First-principles data

formula; space group; functional; E_form [eV per atom]
LiLaO; P4/nmm; vdW-DF3-opt2; -2.02
ordered inverse spinel Li₂FeCl₄; -; r²SCAN+U; -1.70
ZrNH; F4̄3m; r²SCAN+rVV10; -1.34
Li14Si3O13; C2/c; r2SCAN meta-GGA; -2.45
K₃SnSb₃; Cm; r²SCAN+rVV10; -0.49
cubic Rb₂KYF₆; -; DFT (PBE); -3.30
SrMnF₆; Fm3̄m; r²SCAN+U; -3.21
FeOsCl8; Immm; HSE06 hybrid DFT; -0.68
Na₃Cu₂SiP₃; Pmmn; r²SCAN+rVV10; -0.37
Sc₄CoC₂O; P6₃/mmc; DFT (PBEsol); -1.07
Pb₇Hg₃S₁₀; C2/m; r²SCAN+rVV10; -0.52
PbLaO2Cl; P21/m; r²SCANh; -2.60
Cs₄Pb₃P₄S₁₅; P1; r2SCAN meta-GGA; -0.80
ZnWN2; P63mc; r2SCAN meta-GGA; -0.42
Li₃Mn₄As₄; P4̄2m; r2SCAN meta-GGA; -0.59
Bi₄SnTe₄; P3̄m1; HSE06 hybrid DFT; -0.20
Li₆BeN₃; R3̄m; r2SCAN meta-GGA; -0.52
Na₃FeO₄; Pmn2₁; r2SCAN meta-GGA; -1.58
KHSO₄·H₂O; P1; r²SCAN+rVV10; -1.48
Cs₃NbO₂(O₂)₂; P2; r2SCAN meta-GGA; -1.86
SrReO₃; Pnma; r2SCAN meta-GGA; -2.31
CsSb; P212121; r²SCAN+rVV10; -0.62
Ti₂VSi₆; Cmcm; r2SCAN meta-GGA; -0.45
CaZrSi; P4/nmm; r2SCAN meta-GGA; -0.52